Within HSE06, Sr4YBi2AlO12 (#14) is found to have a computed fundamental gap including spin–orbit effects of 3.17 eV.
PbIn15Te8S16 (Cm) was studied in HSEsol, where its computed fundamental gap including spin–orbit effects equals 1.42 eV, its density equals 4.53 g cm⁻³ and its energy relative to competing phases equals 57 meV atom⁻¹.